compound; symmetry; case; method; result
LiB2O3F; R3, No. 146; temperature: 300; Boltzmann equation in r2SCAN; mean phonon Γ/ω (r2SCAN, 300 K) 10.2 %
Zn3GaRhO6; R3m, No. 160; -; DFT (r2SCAN); "mean phonon Γ/ω (r2SCAN, 300 K) 1.0 %; cutoff MFP giving half of the total lattice thermal conductivity at room temperature by the BTE with the r2SCAN meta-GGA 69.1 nm; κ_L (avg., isotopically pure, 300 K, r2SCAN-BTE) 30.44 W/m-K"
Sm2Ge2O7; P2_1/c, No. 14; temperature: 300; Boltzmann equation in r2SCAN; "mean phonon Γ/ω (r2SCAN, 300 K) 2.1 %; r2SCAN BTE coherent share of κ_lat at room temperature 18 %"
Li3Zn2SbO6; C2/m; temperature: 300; Boltzmann equation in r2SCAN; mean phonon Γ/ω (r2SCAN, 300 K) 13.1 %